Simulation summary

CuAg in P4/nmm, interstitial Co by r²SCAN (remark: with one Cu atom pushed out of its site, sensitive to the k-mesh, with the framework broken) => binding energy (BE) of one additional Co atom -2.63 eV
L12 Zr3In(110) slab by r²SCAN => E_vac − EF 3.92 eV
rhombohedral ordered SnTe0.0625S1.9375(11-20) slab in R3m by r²SCAN => specific surface energy 0.41 J/m2
orthorhombic Mg2SnGeN4 in Pmn21 by HSE06 => heat of formation -0.48 eV/atom
V2AlC MAX phase, element: O by r²SCAN => average binding energy per O atom in the voids 4.40 eV, relative volume change on filling with oxygen 25.9 %
ZrTa3C4 in I4/mmm by r²SCAN => heat of formation -0.78 eV/atom
ruarsite (RuAsS) by r²SCAN+rVV10 => crystal density 7.15 g/cm³, E_hull (compound itself excluded from the hull) -17 meV per atom, cohesive energy per atom 4.90 eV/atom; vs experiment: density 7.08 g/cm³ (ruarsite)
hexagonal zirconium cadmium carbide Zr3CdC2 in P63/mmc by r²SCAN => heat of formation -0.78 eV/atom
tetragonal zirconium nickel germanide ZrNiGe2 in P4/nmm by r²SCAN (remark: the magnetic order is undecided) => highest magnetic moment on any atom 0.50 μ_B, volume magnetization μ0M 0.11 T, absolute spin polarisation at the Fermi level 13 %, energy of the lowest non-ferromagnetic order relative to the ferromagnetic state 1 meV per magnetic atom
RbSn3As3 in Pnma by HSE06 => computed minimum direct energy gap 1.19 eV, computed fundamental gap including spin–orbit effects 0.98 eV
cubic strontium vanadium oxide Sr6VO8 in Fm-3m by r²SCAN => average volume per atom 16.7 Å³ per atom
tetragonal ordered Mg0.2Hg0.8Te in I-4m2 by r²SCAN+rVV10 => E_form of the lowest-energy stoichiometric antisite pair 0.03 eV